{"formula": "Al2NP", "sg": "Pmn21", "case": "-1% biaxial strain in the (001) plane", "xc": "r2SCAN", "remark": "without LO-TO splitting", "highest zone-center phonon [cm⁻¹]": 657}
{"formula": "orthorhombic ordered Si0.5Ge0.25Sn0.25", "sg": "Fmm2", "case": "+1.5% uniaxial strain along [001]", "xc": "LDA", "computed band gap [eV]": 0.00}
{"formula": "trigonal SnIn2Rh2", "sg": "P-3m1", "case": "+1.5% biaxial strain in the (0001) plane", "xc": "SevenNet-l3i5 (machine-learned potential)", "remark": "without LO-TO splitting", "highest zone-center phonon [cm⁻¹]": 176}
{"formula": "MgCd3Hg2Te6", "sg": "P3m1", "xc": "N12", "remark": "doubtful: the gap is so narrow that the bands may be crossed or inverted", "computed smallest direct gap [eV]": 0.134}
{"formula": "cubic FeLu3Sb", "sg": "Pm-3m", "xc": "PBEsol+DMFT", "largest lasting moment of a d shell in the paramagnet [μB]": 0.219, "largest instantaneous moment of a d shell [μB]": 1.631, "mass enhancement of the quasiparticles": 1.103}
{"formula": "rhombohedral GaBa", "sg": "R-3m", "xc": "HSE06", "computed band gap [eV]": 0.00}
{"formula": "tetragonal AlZn2Ti3", "sg": "P4/mmm", "xc": "PET-OMat-S (machine-learned potential)", "bulk modulus [GPa]": 104}
{"formula": "tetragonal CuHg4", "sg": "I4/mmm", "xc": "PBEsol", "density of states within about 0.2 eV of the Fermi level [states/eV per atom]": 0.355}
{"formula": "hexagonal Pd5Ru", "sg": "P-62m", "xc": "PBEsol", "remark": "without LO-TO splitting", "highest zone-center phonon [cm⁻¹]": 230}
{"formula": "β-HfMo2O8", "sg": "C2/c", "case": "+2% biaxial strain in the (001) plane", "xc": "B3PW91", "computed smallest direct gap [eV]": 4.704}
{"formula": "rhombohedral zinc cyanamide", "sg": "R-3m", "xc": "PBEsol", "lowest optical phonon at the zone centre (negative if imaginary) [cm⁻¹]": 178.6, "mean electronic relative permittivity": 4.975, "mean lattice thermal conductivity at 300 K [W/(m K)]": 5.017, "mean lattice thermal conductivity at 300 K with a single isotope of each element [W/(m K)]": 5.050, "long-wavelength refractive index (mean over directions)": 2.230, "birefringence (extraordinary less ordinary index)": 0.863}
{"formula": "orthorhombic CuCsClBr", "sg": "Cmcm", "xc": "PBEsol", "electron effective mass [electron masses]": 0.31}
{"formula": "tetragonal InZnAgTi", "sg": "P4mm", "xc": "PET-OMAD-S (machine-learned potential)", "elastic constant C44 [GPa]": 52.98, "Poisson's ratio (Hill average)": 0.328, "longitudinal speed of sound in a polycrystal [km/s]": 4.317, "transverse speed of sound in a polycrystal [km/s]": 2.183, "elastic Debye temperature [K]": 284.1}
{"formula": "trigonal RhHgTlI6", "sg": "P312", "xc": "PET-MAD-S 1.6 (machine-learned potential)", "elastic constant C44 [GPa]": 6.98, "Poisson's ratio (Hill average)": 0.357, "longitudinal speed of sound in a polycrystal [km/s]": 1.845, "transverse speed of sound in a polycrystal [km/s]": 0.870, "elastic Debye temperature [K]": 85.14}
{"formula": "YSc2InN4", "sg": "Cmmm", "case": "-0.5% biaxial strain in the (001) plane", "xc": "sX-LDA", "computed band gap [eV]": 1.52}
{"formula": "tetragonal SnCdK2S4", "sg": "I-42m", "xc": "PBEsol", "volume [Å³ per atom]": 24.8}
{"formula": "rhombohedral ordered Mg0.2Cd0.8S0.6Te0.4", "sg": "R3m", "xc": "r2SCAN", "lowest optical phonon at the zone centre (negative if imaginary) [cm⁻¹]": 22.99}
{"formula": "orthorhombic Ag4HfMg", "sg": "Cmmm", "case": "at 1.5 GPa", "xc": "SevenNet-l3i5 (machine-learned potential)", "volume [Å³ per atom]": 18.4}
{"formula": "alpha-antimony telluride", "case": "+2.4% shear strain between [1-100] and [11-20]", "xc": "HISS+SOC", "remark": "doubtful: the gap is so narrow that the bands may be crossed or inverted", "computed band gap [eV]": 0.02, "experiment": "unstrained Sb2Te3 (R-3m): band gap = 0.3 eV (300 K)"}
{"formula": "monoclinic Si3C", "sg": "C2/m", "case": "+1.5% biaxial strain in the (001) plane, other dimensions held", "xc": "PBEsol", "density of states within about 0.2 eV of the Fermi level [states/eV per atom]": 0.264}
{"formula": "Pt3Rh", "sg": "Pm-3m", "xc": "optB86b-vdW", "lowest optical phonon at the zone centre (negative if imaginary) [cm⁻¹]": 127.2}
{"formula": "trigonal SnGa2Rh2", "sg": "P-3m1", "xc": "MS-PBEl", "density of states within about 0.2 eV of the Fermi level [states/eV per atom]": 0.520}
{"formula": "δ-Al3Pd2", "xc": "LAK", "density of states within about 0.2 eV of the Fermi level [states/eV per atom]": 0.214}
{"formula": "CdInAsS", "sg": "R3m", "xc": "AM05", "remark": "doubtful: the gap is so narrow that the bands may be crossed or inverted", "computed smallest direct gap [eV]": 0.103}